Calculated properties

Crystal & Symmetry & System & Functional & Remark & Result \\
\hline
gallium arsenide (GaAs) & No. 216 & Mg substituting for Ga at an undissociated screw dislocation, Burgers vector 1/2⟨110⟩, line along ⟨110⟩, core structure: glide set, reconstructed with a double period, one defect per 16.0 Å of line & HSE06 on r²SCAN geometries & the same calculation in r2SCAN missed its lab check in Si & binding energy to the dislocation in charge state -1 (positive = attractive) 0.54 eV \\
zinc-blende Si0.5Ge0.5 & - & vacant Ge site (Va_Ge), an ordered alloy, charge -2, spin 1, about D2d symmetry, nucleus: Si with 4 Ge at 2.40 to 2.41 Å, 4.19 Å from the atom with the most spin, mean of 8 alike & hybrid DFT (HSE06) & a lower, rearranged state exists; the state is in doubt; the isotropic part lacks core polarization & isotropic hyperfine constant a(²⁹Si) -6.03 MHz; axial spin-dipolar term b of the ²⁹Si A-tensor (A∥ = a_iso + 2b) -1.18 MHz \\
N at the Ir(111)/TiN(111) coincidence interface with Ti-terminated TiN & - & one solute atom per 1.02 nm², matched at 16:13 surface cells, rotated by 13.9°, TiN strained by 0.8% and 0.8% & RPBE & not checked against measurements; an idealized interface, with no sites tried inside the TiN & solute binding energy at the most stable site relative to an interstitial site in bulk Ir, negative if bound -2.42 eV \\
polar orthorhombic (Pca21) HfO2 with Ce on 12.5% of the cation sites, with the dopants clustered on neighbouring sites & - & stress-free, Hf28Ce4O64 cell, lowest unconstrained path found for polarization reversal in 32 formula units & HSE06 on r²SCAN+rVV10 geometries & - & calculated band gap E_g (at the transition state) 3.99 eV \\